Compound & Space group & System & Theory & Remark & Result \\
\hline
rhombohedral Sm2YCdZn4 & #166 & -3% uniaxial strain along [0001] & PET-OMat-S (machine-learned potential) & - & strain energy per atom 5.612 meV/atom; stress along the uniaxial loading direction (positive for tension) -2.760 GPa \\
orthorhombic ordered In0.5Al0.5P0.5As0.5 & #25 & +1.8% shear strain between [100] and [010] & CHGNet 0.3.0 (machine-learned potential) & - & strain energy per atom 0.081 meV/atom; τ 0.058 GPa \\
orthorhombic TaW2 & #69 & -0.75% uniaxial strain along [010] & EAM (force field) & - & strain energy per atom 0.959 meV/atom; stress along the uniaxial loading direction (positive for tension) -2.483 GPa \\
monoclinic ordered Sn0.25Ge0.25Si0.5O2 & #6 & -0.75% biaxial strain in the (001) plane & SevenNet-l3i5+D3(BJ) (machine-learned potential) & - & strain energy per atom 1.228 meV/atom; mean in-plane stress (negative in compression) -2.823 GPa \\
wurtzite GaN & #186 & +1.5% uniaxial strain along [11-20], other dimensions held & vdW-DF-cx & - & strain energy per atom 2.613 meV/atom; stress along the uniaxial loading direction (positive for tension) 4.569 GPa \\
ScSbSe2Te & - & two-dimensional structure, +1% biaxial strain in its plane & DFT-PBE & - & strain energy per atom 1.355 meV/atom; average in-plane stress σ_2D (+ tensile, − compressive) 0.854 N/m \\
orthorhombic ordered W0.5Mo0.5O3 & #74 & +1.5% uniaxial strain along [010] & DFT (r2SCAN) & doubtful & strain energy per atom 4.385 meV/atom \\
SnSiO4 & Cmmm & -0.75% biaxial strain in the (001) plane & rev-vdW-DF2 & - & strain energy per atom 1.402 meV/atom; mean in-plane stress (negative in compression) -2.947 GPa \\
MgZnO2 & Pm & +2% biaxial strain in the (010) plane, other dimensions held & PET-OMAD-S (machine-learned potential) & - & strain energy per atom 8.008 meV/atom; mean in-plane stress (negative in compression) 5.263 GPa \\
GeSi3C4 & P3m1 & +1.5% biaxial strain in the (0001) plane & GFN1-xTB (tight binding) & - & strain energy per atom 7.337 meV/atom; mean in-plane stress (negative in compression) 6.633 GPa \\
trigonal WSSe & #164 & +1% biaxial strain in the (0001) plane & PBE+D3(BJ) & - & strain energy per atom 2.827 meV/atom; mean in-plane stress (negative in compression) 2.571 GPa \\
rhombohedral Co3NiSi8 & #166 & -2% biaxial strain in the (0001) plane & GFN1-xTB (tight binding) & - & strain energy per atom 7.795 meV/atom; mean in-plane stress (negative in compression) -4.498 GPa \\